Compound & Symmetry & System & Method & Remark & Result & measured \\
\hline
Rh$_2$Co$_3$ & Fmmm & - & GGA-PBEsol & - & volume 12 Å³ per atom & - \\
Ni$_3$CuAl$_2$ & P3m1 & - & r²SCAN & - & elastic constant C33 337.2 GPa; elastic constant C44 62.25 GPa; Poisson's ratio (Hill average) 0.334; longitudinal speed of sound in a polycrystal 5.976 km/s; transverse speed of sound in a polycrystal 2.983 km/s; elastic Debye temperature 437.6 K & - \\
B2 TiIr & - & at a pressure of 12 GPa & v2-sregTM & - & calculated band gap 0.0 eV & TiIr (phase not stated) at ambient pressure: band gap 0 eV (a metal, no gap) \\
HfW$_2$N & P4/nmm & lattice parameters set to HfTa$_2$N values & GGA-PBEsol & - & mean distance to the nearest neighbour 2.372 Å; mean distance from the W site to its first shell of neighbours 2.733 Å & - \\
Sc2CrAuC & Cmmm & spins up-up-down & LDA & doubtful: it includes the strain energy of another functional's geometry & energy relative to the parallel start 7.087 meV per Cr atom & - \\
W$_2$MnPd$_9$ & P4/mmm & - & PET-OMat-S (machine-learned potential) & - & energy of formation -0.1 eV per atom & - \\
Ag$_{12}$Al$_5$Sn & P$\bar{6}$2m & - & GGA-PBEsol & - & energy of formation -0.1 eV per atom & - \\
ordered Mg$_{0.5}$Zn$_{0.5}$O & C2/m & under biaxial strain of -3% in the (001) plane & r²SCAN & - & lattice constant a 19.06 Å; lattice constant b 2.908 Å; lattice constant c 5.292 Å; density 5.534 g/cm³; mean distance to the nearest neighbour 2.068 Å; shortest distance from Zn to its first shell of neighbours 2.082 Å & - \\
Zr$_4$Ni$_4$Si$_3$Ge & Pm & - & TM & doubtful: it includes the strain energy of another functional's geometry & energy of formation -1.0 eV per atom & - \\
Zr$_4$GeCdC$_2$ & P$\bar{6}$m2 & - & GGA-PBEsol & - & energy of formation -0.8 eV per atom & - \\
Ni$_2$CoCuIn$_8$ & P422 & - & r2SCAN+rVV10 & - & density of states within about 0.4 eV of the Fermi level 0.538 states/eV per atom & - \\
HfTa$_3$C$_2$ & C2/m & - & r²SCAN & - & calculated band gap 0.0 eV & - \\
NaLiMgZrSe$_4$ & P2/m & uniaxially strained by -0.5% along [100] & HSE06 & - & calculated smallest direct gap 1.321 eV; hole mass (harmonic mean over directions) 0.465 m_e; energy relative to the unstrained cell 0.147 meV/atom; uniaxial stress, positive in tension -0.407 GPa & - \\
La4IrO7 & C2/m & at 8 GPa & r²SCAN & - & calculated band gap 0.0 eV & - \\
RuNi$_2$Cu$_5$ & C2/m & - & WC & doubtful: it includes the strain energy of another functional's geometry & energy of formation 0.1 eV per atom & - \\
Be$_2$Ge$_2$PSbAs$_2$ & P1 & P1 atomic arrangement with 58% mixed pairs & MACE-MPA-0 (machine-learned potential) & - & transverse speed of sound in a polycrystal 2.784 km/s; elastic Debye temperature 335.9 K & - \\
Ni$_6$CuAu & P2/m & - & EAM (force field) & - & volume 12 Å³ per atom & - \\
TiFeCoSi & F-43m & - & r²SCAN & - & density of states within about 0.4 eV of the Fermi level 0.410 states/eV per atom; spin polarisation near the Fermi level 91.59 %; largest spin moment on one atom 0.715 μB & - \\
SiO$_2$ & I4$_1$/amd & - & RPA@r2SCAN & - & energy relative to the C2/m structure 26.46 meV/atom & - \\
SrIr$_2$Si$_2$ & I4/mmm & uniaxially strained by +1.5% along [100] & HSEsol & - & density of states within about 0.2 eV of the Fermi level 0.204 states/eV per atom & - \\
Nb6ON5 & I4/mmm & - & HSE06 & doubtful: it includes the strain energy of another functional's geometry & energy of formation -0.9 eV per atom & - \\
Nb4Ge4BiSb3 & I4mm & - & r²SCAN & - & energy of formation -0.3 eV per atom & - \\
wurtzite GaP & - & at a pressure of 6 GPa & SCAN+rVV10 & - & hole mass (harmonic mean over directions) 0.296 m_e & GaP (F-43m) at ambient pressure: hole mass 0.6 m_e (single value) \\
BaSrSeTe & R3m & - & RPA@r2SCAN & - & energy of formation -2.2 eV per atom & - \\